Computed values

At the DFT (r2SCAN) level, Si3Y (space group #63) shows an optical reflectivity R at 450 nm of 52 %, an optical reflectivity R at 550 nm of 59 %, an optical reflectivity R at 633 nm of 62 % and an optical reflectivity R at 650 nm of 61 %.